DFT results

formula, symmetry, functional, remark, Ag₂BiO₃–Cu₂BiO₃ mixing energy (Pc endmembers as reference) [meV atom⁻¹]
Cu3AgBi2O6, P21/c, PBEsol, doubtful: the cell and its end members may not have kept one structure, -11.56
Bi₂Ag₃CuO₆, No. 7, PBEsol, doubtful: the cell and its end members may not have kept one structure, 14.31